HSE06 run on Bi₂MgTiO₆ (P2₁/c) finished: calculated E_g (direct) = 3.61 eV, calculated E_g^SOC = 2.97 eV, crystal density = 8.13 g/cm^3, formation energy ΔE_cp relative to the most competing phases = 53 meV per atom
HSE06 run on VTeOF₇ (Cm) finished: calculated E_g (direct) = 4.69 eV, calculated E_g^SOC = 4.47 eV